First-principles data

We ran DD-PBE0 on HSE06 geometries on interstitial As in diamond cubic Si (space group Fd-3m) (charge 0, spin 1/2, about Cs symmetry, nucleus: Si with 4 Si at 2.31 to 2.36 Å, 3.77 Å from the atom with the most spin, mean of 2 alike) (remark: the isotropic part lacks core polarization) and found that its ²⁹Si isotropic hf coupling (Axx + Ayy + Azz)/3 is -37.2 MHz and its ²⁹Si dipolar hyperfine coupling T (A∥ = a_iso + 2T) is -1.89 MHz.